Simulation summary

According to r²SCAN, Nb2Co3Ga in P63/mmc has a largest atomic moment of 1.90 μB, a magnetisation of 0.91 T, a size of the spin polarisation at Fermi level of 10 % and a lead of parallel spins over the best other order of 36 meV per magnetic atom. According to r²SCAN, Mn9Co4Ga11 in C2/m, No. 12 (remark: the magnetic order is undecided) has a largest atomic moment of 3.83 μB, a magnetisation of 0.00 T, a size of the spin polarisation at Fermi level of 0.00 % and a lead of parallel spins over the best other order of -33 meV per magnetic atom. According to r²SCAN+rVV10, TmCoBr in P-3m1, No. 164 (remark: 4f moments left out; the magnetic order is undecided) has a largest atomic moment of 1.54 μB, a magnetisation of 0.19 T, a size of the spin polarisation at Fermi level of 8 % and a lead of parallel spins over the best other order of 0.0 meV per magnetic atom. At the r²SCAN+U level, Ba2CoReO6 in Fm-3m, No. 225 shows a largest atomic moment of 2.60 μB, a magnetisation of 0.18 T and a lead of parallel spins over the best other order of 31 meV per magnetic atom. According to r²SCAN, FeCo14Ga in Cmmm, No. 65 has a largest atomic moment of 2.97 μB, a magnetisation of 1.90 T, a size of the spin polarisation at Fermi level of 68 % and a lead of parallel spins over the best other order of 73 meV per magnetic atom. According to r²SCAN, Fe3Ga2 in R-3m has a largest atomic moment of 2.42 μB, a magnetisation of 1.11 T, a size of the spin polarisation at Fermi level of 35 % and a lead of parallel spins over the best other order of 13 meV per magnetic atom. At the r²SCAN level, GdCoRuGe2 in I-4m2 (remark: the magnetic order is undecided) shows a largest atomic moment of 7.12 μB, a magnetisation of 1.00 T, a size of the spin polarisation at Fermi level of 3 % and a lead of parallel spins over the best other order of 1 meV per magnetic atom. At the r²SCAN level, Cu2CrTe3 in C2/m shows a largest atomic moment of 3.17 μB, a magnetisation of 0.00 T, a size of the spin polarisation at Fermi level of 0.00 % and a lead of parallel spins over the best other order of -15 meV per magnetic atom. According to r²SCAN, GdCoGa5 in P4/mmm, No. 123 has a largest atomic moment of 7.09 μB, a magnetisation of 0.00 T, a size of the spin polarisation at Fermi level of 0.00 % and a lead of parallel spins over the best other order of -21 meV per magnetic atom. At the r²SCAN level, KMn2N2 in I4/mmm, No. 139 (remark: the magnetic order is undecided) shows a largest atomic moment of 3.04 μB, a magnetisation of 0.00 T, a size of the spin polarisation at Fermi level of 0.00 % and a lead of parallel spins over the best other order of -281 meV per magnetic atom. According to r²SCAN, Ti3Te2 in I4/mmm has a largest atomic moment of 0.97 μB, a magnetisation of 0.00 T, a size of the spin polarisation at Fermi level of 0.00 % and a lead of parallel spins over the best other order of -53 meV per magnetic atom. According to r²SCAN, MnCo4Pb6 in Cm has a largest atomic moment of 4.12 μB, a magnetisation of 0.48 T and a size of the spin polarisation at Fermi level of 21 %.